Computed values

crystal; space group; method; compression modulus [GPa]
Sc2Pd2Pb; P4/mbm; DFT (r2SCAN); 104